Simulation summary

Task: estimate the MACE-MPA-0 (machine-learned potential) result for substitutional zinc on the magnesium site in Mg2Hf2Ti (space group I4/mmm) (1 of 10 replaced).
Answer: substitution energy -0.3 eV